First-principles data

PBEsol predicts that tetragonal AlPS4 [#82] has a mean electron effective mass of 0.72 electron masses. PBE gives rhombohedral AlBN2 [#160] (-1% (0001) biaxial strain) a mean electron effective mass of 0.43 electron masses.